[HSE12] stannite Cu2HgGeS4, (100) surface plane, 8.2 Å thick film (remark: doubtful: it includes the strain energy of another functional's geometry): surface formation energy = 0.9 J/m2